## acetic acid adsorbed on α-quartz SiO2(10-10) with 7.6 vicinal silanols per nm², coverage 0.76 per nm², intact
r²SCAN+rVV10 results
shortest H···O hydrogen-bond distance in O-H···O, adsorbate as donor: 1.63 Å
maximum adsorption-induced O–H bond length change: 0.036 Å
maximum adsorption-induced C–O bond length change: -0.013 Å
largest-magnitude change in C-C bond length on adsorption (signed): -0.006 Å